amorphous phase of InGaZnO4 (3 K/ps quench), Ga atom (bonded to 4 O at 1.79 to 1.90 Å), sample 3, generated by quenching, no defect introduced
functional: r²SCAN
remark: such values missed their lab check; a learned potential made the glass
quadrupole coupling C_Q of ⁷¹Ga: 13.3 MHz
field-gradient asymmetry η: 0.43

amorphous Ga2O3, Ga atom (bonded to 5 O at 1.83 to 2.22 Å), defect-free, quenched sample 2
functional: HSE06 on r2SCAN geometries
remark: such values missed their lab check; a learned potential made the glass
quadrupole coupling C_Q of ⁷¹Ga: 15.9 MHz

a-InGaO (In:Ga = 1:1), Ga atom (bonded to 4 O at 1.83 to 1.94 Å), sample 1, generated by quenching, no defect introduced
functional: HSE06 on r2SCAN geometries
remark: such values missed their lab check; a learned potential made the glass
quadrupole coupling C_Q of ⁷¹Ga: 13.3 MHz

amorphous oxide with a metal composition of In:Ga:Zn = 2:2:1, Ga atom (bonded to 4 O; 3.51 Å from the defect) at interstitial H (charge +1; as a hydroxyl; nearest metals Ga at 2.3 Å, Zn at 2.6 Å, Ga at 2.9 Å, In at 3.1 Å and Ga at 3.2 Å)
functional: LAK on r2SCAN geometries
remark: such values missed their lab check; a learned potential made the glass; includes a lasting rearrangement of the glass
quadrupole coupling C_Q of ⁷¹Ga: -17.0 MHz